{"compound": "tetragonal CdBeSe2", "space_group": "I-42d, No. 122", "method": "r2SCAN", "reciprocal of the direction-averaged inverse hole effective mass [m_e]": 0.414}
{"compound": "Sc2Rh5CuB2", "space_group": "P4/mbm", "method": "HSEsol", "mean density of states in a window of roughly ±0.4 eV centred on E_F [states/eV per atom]": 0.311}
{"compound": "Ir3Pt", "space_group": "P4/mmm", "system": "(110) surface, 3.8 Å film", "method": "SG4", "mean density of states in a window of roughly ±0.2 eV centred on E_F [states/eV per atom]": 1.881}
{"compound": "tetragonal Tl2CuAgCl6", "space_group": "I4/mmm, No. 139", "method": "PBEsol", "unit cell dimension a [Å]": 6.869, "c-axis length [Å]": 9.773}
{"compound": "Mg7In", "space_group": "P-6m2", "system": "Sn substituting for Mg (site 2 of 3), 4.76% Sn", "method": "HSE06", "mean density of states in a window of roughly ±0.4 eV centred on E_F [states/eV per atom]": 0.369}
{"compound": "rhombohedral Zn3Pd2", "space_group": "R-3m, No. 166", "system": "Ga_Zn (next to 6 Pd and 8 Zn), on 1 of 21 sublattice sites", "method": "MACE-MPA-0 (machine-learned potential)", "substitution energy [eV]": -0.24}
{"compound": "Sc2AsSe", "space_group": "P4/mmm", "system": "neutral As-on-Sc antisite (next to 4 As and 2 Se), 32-atom cell", "method": "r2SCAN", "mean radial shift ⟨Δr⟩ of the defect's first neighbours (negative if inward) [Å]": -0.066, "maximum host-atom displacement [Å]": 0.079}
{"compound": "monoclinic HgCd5Se4Te2", "space_group": "Cm, No. 8", "system": "Vac_Te× (next to 3 Cd and 1 Hg), supercell size: 36 atoms, reference: pure elements", "method": "HSE06", "ΔE_f [eV]": 1.93}